Formula; Symmetry; Functional; Remark; Mixing enthalpy with respect to Fm-3m PbTe and Fm-3m SnTe [meV atom⁻¹]
SnPbTe2; P4/mmm; PBE0; doubtful: it includes the strain energy of another functional's geometry; -12.99
tin lead telluride Sn3PbTe4; Pm-3m, no. 221; SG4; -; 6.244